Computed values

When CaRh2In9 (space group P6/mmm) is calculated with DFT-r2SCAN, the reflectivity at 450 nm is 63 %, the reflectivity at 550 nm is 66 %, the reflectivity at 633 nm is 66 % and the reflectivity at 650 nm is 66 %.